Computed values

| Crystal | Symmetry | System | Method | Remark | Result |
|---|---|---|---|---|---|
| CuAu-I ordered InGaAs₂ | - | vacancy–H complex (V(As)–Hᵢ), (001) layers occupied alternately by In and Ga (in practice a mostly random solid solution), charge q = 0 | r²SCAN | the vacancy's electrons may be shared out unevenly | As Bader charge averaged over 2 atoms located 4.1 Å from the center of the defect -0.69 e; As Bader charge averaged over 2 atoms located 4.3 Å from the center of the defect -0.69 e; net atomic charge from Bader analysis for one Ga atom 4.5 Å from the center of the defect 0.68 e; net atomic charge from Bader analysis for one As atom 4.7 Å from the center of the defect -0.69 e; net atomic charge from Bader analysis for one Ga atom 5.1 Å from the center of the defect 0.67 e |
| zinc oxide ZnO | P6₃mc | As substituting for O at the I1 intrinsic stacking fault on (0001), q = -1 | r²SCAN | - | QTAIM charge of As in the site adjacent to the fault plane -0.92 e; dNN(As), site closest to fault plane 2.28 Å; Q_Bader(As), far from the fault -0.92 e; shortest interatomic distance to As at a site far from the fault 2.28 Å |
| gallium arsenide GaAs | - | Si–vacancy complex (Si(As)–V(As)), charge 0, atom: As with 4 Ga at 2.40 to 2.48 Å, 4.1 Å from the defect | r²SCAN | - | net Bader charge on As in the ground state -0.66 e; change in As Bader charge relative to the perfect crystal 0.01 e |
| gaseous triethoxyarsine (As(OEt)3) | - | As atom (bonded to 3 O), free molecule | r2SCAN on r2SCAN+rVV10 geometries | - | net Bader charge of the arsenic atom in the ground state 1.69 e; Bader charge on As in the core-hole state, including the charge of the hole 1.82 e |
| α-quartz SiO₂ | - | As–F complex (As(Si)–F(O)), charge 0, atom: As with 3 O at 1.75 to 1.79 Å, part of the defect | r²SCAN | - | net Bader charge on As in the ground state 1.79 e |
| gallium nitride GaN | P6₃mc | substitutional As on the N site at the (0001) extrinsic stacking fault, q = 0 | r²SCAN | - | QTAIM charge of As in the site adjacent to the fault plane -1.00 e; dNN(As), site closest to fault plane 2.249 Å; Q_Bader(As), far from the fault -1.02 e; shortest interatomic distance to As at a site far from the fault 2.251 Å; relaxation volume at a bulk-like site far from the fault plane 17.2 Å3 |
| bare NiSi (010) substrate (Pnma axes, b < a, c) | - | As atom (in AsH; bonded to H, and to Si and 2 Ni of the surface) of reacted AsH3 (split into AsH (on Ni and Si) and 2 × H (on Si)), at a coverage of 0.89/nm² | r2SCAN on r2SCAN+rVV10 geometries | the thin slab distorts; the surface is metastable, as it has a lower form; other products may be lower | net Bader charge of the arsenic atom in the ground state -0.07 e; Bader charge on As in the core-hole state, including the charge of the hole -0.35 e; ΔN_Bader of the adsorbate (core-hole state minus ground state, overestimates charge transfer) 1.09 |
| β-Si3N4 | P63/m | As on Si's site, charge -3, atom: As with 2 N at 1.94 to 1.95 Å and 1 Si at 2.39 Å, part of the defect | r²SCAN | - | net Bader charge on As in the ground state 0.36 e |